First-principles data

Within SevenNet-l3i5 (machine-learned potential), Ba2 O6 Sn1 Zr1 (No. 123) is found to have a softest optical mode frequency at q = 0 (negative if unstable) of 79.26 1/cm.